Computed values

Compound; Case; Functional; Result
TaRh2Al; film with its surfaces parallel to the (110) planes, ~10 Å thick, outermost Al replaced by Ga; DFT (PBEsol); "mean distance to the nearest neighbour 2.588 Å; height between the outermost atoms 8.577 Å; distance from a replaced site to the nearest atom of the rest of the film 2.633 Å"
HfZrTaS6; S-site P (next to 1 Hf and 2 Zr) in a sheet, 1/18 substitution; r²SCAN-L; work function 5.23 eV